Relaxed structures from a DFT study of interstitial Li at the P core of the 90° Shockley partial in GaP (F-43m)

They can include metastable forms and reference structures, such as a clean host or a free molecule. Learned potentials proposed many of the starting structures, and made any amorphous part.

The defect in the dipole's cell (Ga288LiP288, charge -1), relaxed in r2SCAN:
577
Lattice="18.8726 -18.9398 0.0166 21.1277 18.9398 -0.0294 0 0 15.4207" pbc="T T T"
P 19.64 -16.18 0.024
Ga 21.844 -15.383 0.021
P 15.064 -13.026 0.023
P 21.744 -13.022 0.012
Ga 17.299 -12.23 0.021
P 10.556 -9.859 0.026
P 17.269 -9.861 0.013
Ga 19.501 -9.075 0.008
Ga 12.799 -9.05 0.005
P 19.535 -6.71 0.004
Ga 28.324 -6.015 0.009
Ga 8.262 -5.877 0.02
Ga 15.096 -5.898 0.002
P 28.365 -3.688 -0.005
P 34.806 -3.6 0.022
P 8.176 -3.516 0.019
Ga 3.657 -2.756 0.022
Ga 17.491 -2.753 -0.003
P 17.827 -0.404 -0.004
Ga 34.533 0.294 0.044
Ga 1.067 0.396 0.028
P 34.049 2.694 0.031
P 20.336 2.761 -0.01
Ga 29.418 3.452 0.045
Ga 36.297 3.543 0.016
Ga 16.005 3.615 -0.004
P 22.684 5.919 -0.007
P 29.434 5.851 0.02
P 16.072 5.958 0
Ga 18.277 6.73 -0.007
Ga 24.926 6.697 -0.004
Ga 31.674 6.686 0.001
P 18.292 9.083 -0.001
P 24.956 9.065 -0.002
Ga 13.869 9.839 0.017
Ga 20.503 9.871 -0.007
Ga 27.191 9.86 0.01
P 20.461 12.23 -0.005
P 27.164 12.231 -0.002
Ga 16.027 12.989 0.003
Ga 22.677 13.02 -0.008
P 22.569 15.379 -0.012
Ga 18.113 16.153 -0.005
Ga 30.537 -2.845 0.124
P 30.21 -0.563 0.143
P 3.311 -0.401 0.077
Ga 7.597 0.391 0.053
P 13.834 12.187 0.053
Ga 13.386 0.592 0.231
Li 31.974 0.996 0.895
Ga 11.165 0.588 1.293
P 11.769 -3.428 1.791
Ga 23.396 0.396 1.846
P 10.555 2.833 1.825
P 18.427 -13.015 1.946
P 25.043 -12.982 1.914
Ga 20.644 -12.228 1.939
P 13.91 -9.861 1.941
P 20.605 -9.868 1.934
P 27.219 -9.859 1.909
Ga 16.154 -9.065 1.943
Ga 22.819 -9.076 1.93
Ga 29.442 -9.129 1.922
P 29.43 -6.798 1.921
P 16.19 -6.693 1.942
P 22.839 -6.72 1.926
P 9.447 -6.632 1.943
Ga 18.437 -5.912 1.934
Ga 25.054 -5.95 1.919
Ga 11.706 -5.814 1.877
P 25.133 -3.592 1.913
P 18.563 -3.548 1.935
Ga 27.345 -2.844 1.909
Ga 14.12 -2.695 1.903
Ga 20.81 -2.749 1.918
P 27.563 -0.477 1.901
P 21.129 -0.395 1.902
Ga 16.828 0.4 1.946
Ga 37.788 0.401 1.931
P 4.074 2.762 1.93
P 17.041 2.764 1.922
P 23.699 2.751 1.903
Ga 25.986 3.505 1.903
Ga 6.244 3.61 1.894
Ga 19.256 3.56 1.92
Ga 12.717 3.674 1.895
P 19.359 5.922 1.92
P 26.056 5.885 1.917
P 32.798 5.864 1.937
P 12.764 6.002 1.919
Ga 8.37 6.743 1.872
Ga 14.977 6.73 1.926
Ga 21.58 6.717 1.92
P 14.979 9.074 1.937
P 21.612 9.08 1.922
P 28.335 9.056 1.936
Ga 17.182 9.86 1.926
Ga 23.838 9.872 1.923
P 17.141 12.212 1.927
P 23.81 12.238 1.923
Ga 19.341 13.008 1.924
Ga 26.039 13.044 1.927
P 19.235 15.364 1.92
Ga 21.428 16.167 1.915
P 21.138 18.529 1.921
P 16.324 -16.177 1.962
Ga 18.539 -15.375 1.953
Ga 13.925 -12.245 1.955
Ga 9.436 -9.029 1.956
Ga 31.606 -5.959 2.002
P 4.826 -3.531 1.956
Ga 33.749 -2.781 1.966
Ga 7.058 -2.684 1.985
P 33.437 -0.483 1.96
P 14.633 -0.381 1.974
Ga 4.457 0.406 1.989
P 30.488 2.651 2.046
Ga 32.894 3.483 1.997
Ga 28.313 6.66 1.954
P 31.569 -3.609 2.073
P 6.742 -0.328 2.105
Ga 29.768 0.302 2.269
P 11.316 -0.348 3.52
Ga 26.116 -9.112 3.841
P 26.112 -6.773 3.845
P 12.809 -6.632 3.838
Ga 28.333 -6.084 3.845
P 28.327 -3.767 3.824
P 21.874 -3.559 3.848
Ga 24.098 -2.775 3.84
Ga 10.754 -2.64 3.77
P 24.332 -0.415 3.834
Ga 26.528 0.371 3.778
Ga 34.535 0.382 3.777
P 13.744 2.767 3.81
P 20.346 2.763 3.843
P 7.284 2.888 3.842
Ga 15.95 3.551 3.843
Ga 22.589 3.556 3.832
Ga 9.481 3.658 3.77
P 16.044 5.913 3.85
P 22.694 5.924 3.841
P 9.469 5.997 3.793
Ga 18.255 6.702 3.847
Ga 24.936 6.711 3.839
Ga 11.674 6.75 3.844
P 11.666 9.084 3.847
P 18.281 9.06 3.849
P 24.975 9.087 3.845
P 27.218 12.288 3.849
Ga 22.668 13.011 3.849
P 22.556 15.37 3.846
P 19.651 -16.176 3.881
Ga 21.856 -15.379 3.877
P 15.083 -13.01 3.879
P 21.746 -13.022 3.867
Ga 17.312 -12.22 3.873
Ga 23.95 -12.23 3.856
P 10.554 -9.865 3.881
P 17.279 -9.858 3.866
P 23.907 -9.878 3.854
Ga 19.507 -9.073 3.862
Ga 12.79 -9.025 3.861
P 19.539 -6.712 3.858
Ga 15.075 -5.871 3.868
Ga 21.762 -5.919 3.853
Ga 8.335 -5.771 3.876
P 34.846 -3.607 3.873
P 15.172 -3.501 3.874
P 8.357 -3.359 3.88
Ga 3.636 -2.765 3.874
Ga 17.463 -2.737 3.86
P 3.315 -0.405 3.875
P 17.815 -0.388 3.909
P 36.769 -0.406 3.874
Ga 1.09 0.402 3.863
Ga 13.526 0.389 3.884
Ga 20.067 0.406 3.857
P 27.065 2.699 3.866
P 34.101 2.736 3.889
Ga 36.323 3.568 3.861
P 29.427 5.837 3.908
Ga 31.674 6.678 3.874
Ga 13.877 9.84 3.864
Ga 20.492 9.858 3.85
Ga 27.216 9.898 3.855
P 13.854 12.181 3.883
P 20.455 12.217 3.85
Ga 16.045 12.985 3.862
Ga 18.14 16.17 3.854
Ga 30.447 -2.9 4.032
Ga 29.401 3.437 3.991
Ga 7.733 0.582 4.104
P 29.879 -0.603 4.588
Ga 9.951 0.579 5.165
P 27.807 -0.609 5.491
Ga 27.347 -2.916 5.737
P 33.496 -0.441 5.705
P 10.524 2.825 5.681
Ga 12.726 3.58 5.745
Ga 8.375 6.735 5.736
P 16.326 -16.172 5.822
Ga 18.543 -15.374 5.814
P 18.428 -13.013 5.803
P 25.042 -12.98 5.797
Ga 13.95 -12.21 5.802
Ga 20.646 -12.228 5.797
P 20.607 -9.866 5.791
P 27.221 -9.86 5.77
P 13.924 -9.838 5.787
Ga 16.165 -9.057 5.792
Ga 22.821 -9.076 5.78
Ga 29.437 -9.112 5.792
Ga 9.436 -9.028 5.806
P 29.432 -6.776 5.793
P 16.2 -6.693 5.784
P 22.842 -6.721 5.779
P 9.446 -6.633 5.803
Ga 25.06 -5.961 5.773
Ga 31.637 -6.021 5.837
Ga 18.443 -5.913 5.784
Ga 11.703 -5.816 5.784
P 4.803 -3.556 5.794
P 18.567 -3.553 5.779
P 25.133 -3.609 5.769
P 11.756 -3.425 5.78
Ga 20.81 -2.754 5.776
Ga 33.747 -2.81 5.783
Ga 7.02 -2.698 5.79
Ga 14.077 -2.674 5.823
P 21.117 -0.4 5.786
Ga 4.302 0.398 5.834
Ga 16.673 0.409 5.83
Ga 23.336 0.419 5.768
Ga 37.83 0.411 5.784
P 4.068 2.767 5.793
P 17.02 2.762 5.777
P 23.672 2.769 5.771
Ga 32.946 3.544 5.82
Ga 6.247 3.611 5.791
Ga 19.248 3.55 5.769
Ga 25.941 3.553 5.762
P 12.754 5.935 5.757
P 19.354 5.916 5.774
P 26.04 5.919 5.777
P 32.846 5.913 5.794
Ga 14.96 6.708 5.776
Ga 21.578 6.707 5.769
Ga 28.296 6.693 5.807
P 14.973 9.059 5.787
P 21.609 9.071 5.775
P 28.328 9.078 5.789
Ga 17.182 9.839 5.778
Ga 23.835 9.859 5.774
P 17.151 12.189 5.778
P 23.802 12.223 5.774
Ga 19.347 13.005 5.781
Ga 26.029 13.025 5.772
P 19.248 15.364 5.781
Ga 21.441 16.172 5.781
P 21.19 18.541 5.788
P 31.609 -3.679 5.893
P 6.489 -0.383 5.862
P 14.38 -0.322 5.941
P 30.706 2.693 5.909
Ga 31.328 0.391 6.161
P 9.799 -0.373 7.372
Ga 26.82 0.386 7.533
Ga 10.401 -2.665 7.62
P 24.516 -0.405 7.612
Ga 34.542 0.361 7.62
Ga 9.496 3.628 7.624
P 19.655 -16.175 7.743
Ga 21.855 -15.375 7.736
P 15.074 -13.01 7.734
P 21.754 -13.012 7.725
Ga 17.307 -12.219 7.731
Ga 23.949 -12.188 7.713
P 10.555 -9.856 7.737
P 17.275 -9.853 7.724
P 23.921 -9.839 7.709
Ga 19.506 -9.069 7.718
Ga 26.138 -9.072 7.697
Ga 12.798 -9.048 7.717
P 12.836 -6.67 7.692
P 19.539 -6.705 7.715
P 26.157 -6.718 7.702
Ga 28.377 -5.965 7.714
Ga 8.262 -5.874 7.731
Ga 15.094 -5.898 7.714
Ga 21.768 -5.914 7.708
P 28.44 -3.6 7.702
P 34.833 -3.637 7.706
P 8.176 -3.515 7.73
P 15.219 -3.537 7.707
P 21.887 -3.549 7.702
Ga 3.663 -2.758 7.739
Ga 17.486 -2.752 7.709
Ga 24.118 -2.755 7.687
P 17.818 -0.402 7.71
P 36.759 -0.418 7.699
Ga 20.044 0.409 7.696
P 27.107 2.733 7.656
P 34.089 2.712 7.738
P 7.336 2.775 7.698
P 20.33 2.764 7.702
P 13.814 2.889 7.699
Ga 16.004 3.616 7.704
Ga 22.572 3.565 7.697
Ga 36.314 3.565 7.723
P 22.68 5.925 7.704
P 29.43 5.865 7.73
P 9.464 5.969 7.657
P 16.071 5.96 7.706
Ga 11.674 6.714 7.682
Ga 18.277 6.728 7.704
Ga 24.921 6.704 7.708
Ga 31.676 6.69 7.717
P 11.668 9.051 7.689
P 18.293 9.081 7.71
P 24.954 9.071 7.708
Ga 13.876 9.821 7.72
Ga 20.504 9.868 7.706
Ga 27.19 9.864 7.717
P 20.465 12.226 7.709
P 27.164 12.234 7.707
Ga 16.046 12.955 7.702
Ga 22.68 13.017 7.706
P 22.576 15.376 7.708
Ga 18.128 16.152 7.704
P 3.332 -0.401 7.803
Ga 1.097 0.402 7.768
Ga 7.598 0.392 7.764
Ga 29.419 3.473 7.77
P 13.849 12.165 7.752
Ga 30.664 -2.892 7.884
Ga 13.386 0.591 7.942
P 31.273 -0.601 8.403
Ga 11.165 0.587 9.004
P 33.309 -0.593 9.392
P 11.769 -3.426 9.502
P 27.664 -0.463 9.51
P 10.555 2.831 9.535
P 25.043 -12.982 9.626
Ga 20.647 -12.224 9.65
P 20.611 -9.863 9.643
P 27.216 -9.863 9.62
Ga 22.825 -9.07 9.639
Ga 29.438 -9.143 9.629
P 29.427 -6.811 9.631
P 22.851 -6.712 9.633
Ga 18.436 -5.912 9.643
Ga 25.068 -5.938 9.626
Ga 11.706 -5.812 9.589
P 25.157 -3.577 9.614
P 18.563 -3.547 9.645
Ga 33.748 -2.915 9.645
Ga 27.373 -2.826 9.617
Ga 14.118 -2.694 9.615
Ga 20.811 -2.747 9.627
P 21.133 -0.393 9.61
Ga 23.399 0.405 9.558
Ga 37.765 0.408 9.638
P 4.078 2.762 9.645
P 17.039 2.767 9.633
P 23.694 2.759 9.611
Ga 25.978 3.516 9.615
Ga 6.246 3.611 9.606
Ga 19.254 3.563 9.634
Ga 12.717 3.672 9.605
P 32.791 5.836 9.638
P 19.357 5.924 9.634
P 26.053 5.894 9.626
P 12.765 5.999 9.629
Ga 8.37 6.739 9.582
Ga 14.978 6.725 9.636
Ga 21.579 6.717 9.634
P 14.981 9.067 9.648
P 21.611 9.08 9.636
P 28.332 9.069 9.644
Ga 17.184 9.854 9.639
Ga 23.838 9.871 9.637
P 17.142 12.207 9.644
P 23.812 12.236 9.637
Ga 19.342 13.004 9.637
Ga 26.041 13.042 9.64
P 19.233 15.362 9.634
Ga 21.427 16.167 9.63
P 21.12 18.53 9.638
P 16.33 -16.171 9.669
Ga 18.546 -15.37 9.667
P 18.429 -13.011 9.656
Ga 13.911 -12.253 9.66
P 13.906 -9.865 9.65
Ga 16.151 -9.068 9.652
Ga 9.437 -9.024 9.666
P 16.189 -6.694 9.652
P 9.448 -6.629 9.654
Ga 31.625 -6.063 9.725
P 4.83 -3.533 9.671
Ga 7.061 -2.684 9.698
P 14.631 -0.38 9.688
Ga 4.471 0.407 9.71
Ga 16.825 0.403 9.661
P 30.481 2.656 9.742
Ga 32.836 3.427 9.651
Ga 28.307 6.678 9.661
P 31.587 -3.73 9.83
P 6.752 -0.328 9.82
Ga 29.822 0.361 9.968
P 11.315 -0.348 11.232
Ga 26.601 0.359 11.428
P 12.81 -6.631 11.548
P 28.318 -3.777 11.532
Ga 24.108 -2.769 11.54
Ga 10.754 -2.64 11.482
P 24.382 -0.411 11.517
P 36.608 -0.415 11.502
Ga 34.311 0.376 11.501
P 13.743 2.768 11.522
Ga 22.591 3.555 11.547
Ga 9.482 3.655 11.481
P 9.468 5.993 11.503
P 19.65 -16.177 11.594
Ga 21.856 -15.379 11.59
P 15.066 -13.025 11.583
P 21.744 -13.022 11.578
Ga 17.3 -12.23 11.58
Ga 23.948 -12.232 11.567
P 10.556 -9.865 11.588
P 17.273 -9.865 11.575
P 23.904 -9.88 11.564
Ga 19.503 -9.077 11.57
Ga 26.112 -9.116 11.552
Ga 12.79 -9.025 11.57
P 26.107 -6.777 11.554
P 19.539 -6.714 11.565
Ga 28.328 -6.094 11.556
Ga 15.076 -5.871 11.578
Ga 21.764 -5.918 11.558
Ga 8.336 -5.772 11.588
P 21.882 -3.557 11.551
P 34.822 -3.607 11.603
P 15.174 -3.501 11.584
P 8.359 -3.359 11.592
Ga 3.635 -2.766 11.586
Ga 17.464 -2.736 11.571
P 3.309 -0.407 11.584
P 17.82 -0.387 11.619
Ga 1.081 0.4 11.571
Ga 13.525 0.39 11.597
Ga 20.075 0.405 11.569
P 27.072 2.702 11.561
P 34.052 2.733 11.562
P 20.347 2.763 11.555
P 7.285 2.886 11.553
Ga 36.297 3.549 11.553
Ga 15.95 3.552 11.556
P 16.043 5.914 11.564
P 22.696 5.922 11.554
P 29.421 5.866 11.611
Ga 11.673 6.744 11.554
Ga 18.254 6.704 11.562
Ga 24.938 6.708 11.555
Ga 31.676 6.677 11.569
P 11.663 9.077 11.557
P 18.278 9.063 11.567
P 24.976 9.085 11.559
Ga 13.881 9.811 11.585
Ga 20.491 9.858 11.564
Ga 27.216 9.899 11.568
P 13.858 12.144 11.621
P 20.452 12.218 11.565
P 27.219 12.288 11.562
Ga 16.036 12.976 11.578
Ga 22.667 13.01 11.561
P 22.554 15.369 11.558
Ga 18.114 16.166 11.554
Ga 30.442 -2.931 11.741
Ga 29.392 3.479 11.656
Ga 7.738 0.582 11.818
P 29.853 -0.621 12.158
Ga 9.952 0.579 12.879
P 27.809 -0.619 13.181
Ga 37.736 0.397 13.442
P 10.526 2.825 13.393
Ga 8.372 6.73 13.445
P 16.295 -16.181 13.517
Ga 18.523 -15.384 13.518
P 18.416 -13.022 13.511
P 25.039 -12.985 13.507
Ga 13.945 -12.215 13.511
Ga 20.636 -12.235 13.506
P 20.599 -9.873 13.5
P 27.215 -9.868 13.48
P 13.923 -9.842 13.495
Ga 16.164 -9.06 13.501
Ga 22.813 -9.082 13.49
Ga 29.431 -9.121 13.5
Ga 9.437 -9.031 13.515
P 29.414 -6.79 13.507
P 16.202 -6.695 13.493
P 22.833 -6.726 13.487
P 9.447 -6.636 13.513
Ga 25.049 -5.965 13.482
Ga 18.445 -5.914 13.492
Ga 11.704 -5.816 13.494
P 4.804 -3.558 13.504
P 18.573 -3.553 13.486
P 25.12 -3.61 13.473
P 11.757 -3.425 13.491
Ga 27.339 -2.93 13.455
Ga 20.818 -2.754 13.482
Ga 33.699 -2.812 13.519
Ga 7.02 -2.699 13.5
Ga 14.078 -2.674 13.534
P 21.143 -0.402 13.487
P 33.425 -0.445 13.485
Ga 4.301 0.396 13.54
Ga 16.677 0.408 13.54
Ga 23.375 0.407 13.469
P 4.067 2.764 13.503
P 17.022 2.762 13.488
P 23.682 2.761 13.48
Ga 19.25 3.549 13.481
Ga 25.952 3.535 13.472
Ga 32.917 3.543 13.518
Ga 6.246 3.609 13.502
Ga 12.726 3.581 13.457
P 12.753 5.936 13.469
P 19.355 5.915 13.486
P 26.045 5.906 13.488
P 32.843 5.912 13.497
Ga 14.96 6.706 13.494
Ga 21.579 6.706 13.482
Ga 28.297 6.694 13.522
P 14.973 9.055 13.513
P 21.609 9.07 13.487
P 28.328 9.078 13.502
Ga 17.177 9.849 13.494
Ga 23.836 9.858 13.486
P 17.139 12.203 13.502
P 23.802 12.222 13.485
Ga 19.337 13.011 13.489
Ga 26.029 13.024 13.483
P 19.229 15.372 13.484
Ga 21.425 16.175 13.483
P 21.128 18.54 13.462
Ga 31.616 -6.026 13.554
P 31.568 -3.691 13.617
P 6.487 -0.384 13.572
P 30.684 2.712 13.568
P 14.382 -0.322 13.652
Ga 31.221 0.384 13.728
P 9.798 -0.373 15.084
Ga 10.401 -2.666 15.33
P 24.526 -0.413 15.333
Ga 26.869 0.352 15.256
Ga 9.496 3.629 15.335
Ga 23.939 -12.202 15.422
P 23.904 -9.857 15.419
Ga 26.118 -9.097 15.407
P 26.116 -6.756 15.413
P 12.837 -6.672 15.402
Ga 21.763 -5.919 15.418
P 21.883 -3.554 15.413
P 15.222 -3.538 15.416
Ga 24.113 -2.756 15.399
P 36.765 -0.42 15.403
Ga 20.058 0.404 15.398
P 27.117 2.711 15.37
P 7.336 2.775 15.408
P 13.815 2.89 15.411
Ga 22.58 3.557 15.406
P 9.464 5.97 15.368
Ga 11.674 6.718 15.394
P 11.666 9.056 15.402
